r2SCAN on r2SCAN+rVV10 geometries run on bare Mo(110), intact adsorbed dicobalt hexacarbonyl tert-butylacetylene, coverage 0.65 per nm² (remark: partly dissociated, with a bond stretched by over 18%) finished: work function (WF) of the surface with the adsorbed species = 4.74 eV
r2SCAN molecular dynamics run on fluorinated monoclinic HfO₂(1̄11) at a coverage of 18.3 F nm⁻², one impact of a neutral 25 eV Ar atom, incident at 75° from the normal, on a line that passes 0.66 Å from F 1.8 Å above the top and 1.29 Å from F 1.0 Å above the top, slab at 0 K, depths below the host's highest atom, negative above it (remark: one trajectory, not a mean) finished: distance from the projectile to the nearest atom at 36.7 fs = 2.69 Å, distance from the projectile to the nearest atom at 42.7 fs = 2.56 Å, distance from the projectile to the nearest atom at 60.5 fs = 2.44 Å, distance from the projectile to the nearest atom at 75 fs = 1.72 Å, distance from the projectile to the nearest atom at 102.9 fs = 3.11 Å, distance from the projectile to the nearest atom at 125.6 fs = 3.52 Å
ωB97X-D3(BJ) run on gas-phase reaction BHBr₂ + H₂ → BH₂Br + HBr finished: ΔS‡ (298 K, 1 bar, singlet path, vs. separated reactants) = -109.7 J/(mol K), zero-point energy correction to the activation enthalpy from separated reactants (singlet pathway) = 13.0 kJ mol⁻¹
RPBE//rev-vdW-DF2 run on Zn(C₂H₅)₂F_ads + WOF₃_ads → WO(C₂H₅)F₃_ads + Zn(C₂H₅)F_ads over W(110) (remark: this method puts whole depositions too far uphill; an adsorbate has partly split) finished: reaction energy with each species adsorbed separately = 0.19 eV
RPBE//rev-vdW-DF2 run on reaction HF* → F* + H* on Al/Cu-terminated θ-CuAl2(101) (remark: not checked against measurements) finished: reaction energy with each species adsorbed separately = -1.45 eV
transition-state theory with Eckart tunneling on ωB97M-V//ωB97X-D3(BJ) run on gas-phase ligand exchange via proton transfer TiI₄ + HN(CH₃)₂ → Ti(N(CH₃)₂)I3 + HI (remark: this method missed its lab check on rates) finished: log₁₀ reaction probability per collision (300 °C, high-pressure limit) = -7.0
HSE06 on r2SCAN geometries run on indium zinc oxide (amorphous, 5 In per 1 Zn), O atom (bonded to 4 In; 3.97 Å from the defect) at interstitial H (charge -1; as H on metal; nearest metals In at 1.9 Å, In at 2.0 Å, Zn at 2.7 Å, In at 3.2 Å and In at 3.4 Å) (remark: such values missed their lab check; a learned potential made the glass; usually not the lowest form at this charge; the sign means little, as η is near 1) finished: ¹⁷O QCC (C_Q) = -1.93 MHz
r2SCAN ΔSCF run on amorphous InGaZnO_x (In/Ga/Zn molar ratio 1/3/6), O atom (neighbours Ga at 1.82 Å (which has 4 O), Ga at 1.95 Å (5 O), In at 2.12 Å (6 O)), defect-free, quenched sample 6 (remark: not checked against measurements; a learned potential made the glass) finished: EB(O 1s) − ⟨EB(O 1s, defect-free film)⟩ = -0.24 eV
ωB97X-D3(BJ) run on transition state of the gas-phase oxidative addition Ru(cymene) + H2S → RuH(cymene)(SH), singlet path; cymene: p-cymene (remark: spin-contaminated) finished: bond-breaking S···H distance = 1.38 Å, Mayer bond order (MBO) of the S–H bond being broken = 0.86, forming Ru–S bond length = 2.40 Å, Mayer's bond order for the nascent ruthenium-sulfur bond = 0.57, forming Ru–H bond length = 2.23 Å, Mayer's bond order for the nascent ruthenium-hydrogen bond = 0.12
transition-state theory on r2SCAN+rVV10 run on hydroxylated rutile SnO2(110), with 4.7 terminal OH and 4.7 bridging OH per nm², reaction O-H* + SnEt4 → O-SnEt3* + C2H6 (first ligand exchange), 1.29 nm² cell (remark: this method missed its lab check on barriers; other bonds change too; sensitive to the slab's thickness) finished: log10[k(100 °C)/s⁻¹], starting from the adsorbed state = -0.6, log10[k(200 °C)/s⁻¹], starting from the adsorbed state = 2.2, log10[k(300 °C)/s⁻¹], starting from the adsorbed state = 4.1, log10[k(400 °C)/s⁻¹], starting from the adsorbed state = 5.3
r2SCAN run on amorphous InGaZnO_x (In/Ga/Zn molar ratio 2/1/2), H atom (neighbours In at 1.76 Å (which has 4 O); nearest O at 2.65 and 2.79 Å) at an O vacancy holding one H (charge +1; as H on metal; the missing O was bonded to 2 In and 1 Zn; nearest metals In at 2.1 Å, Zn at 2.5 Å, Zn at 2.6 Å, In at 2.7 Å and Zn at 3.2 Å) (remark: such values missed their lab check, which had only other elements; a learned potential made the glass) finished: ²H NMR quadrupolar coupling parameter C_Q = 0.053 MHz, asymmetry ηQ of the quadrupole coupling tensor = 0.12
optB88-vdW on rev-vdW-DF2 geometries run on adsorbate-free Pd(111) surface, ordered monolayer of the amine C6H7N (R-NH2 → RNH2*, R = phenyl), 3.81 molecules per nm², 2 per cell (remark: this kind of calculation missed its lab check; r2SCAN+rVV10's magnetism here may be an artefact; such changes were mostly too negative; noisy by about 0.05 eV) finished: ΔWF upon coating = -2.13 eV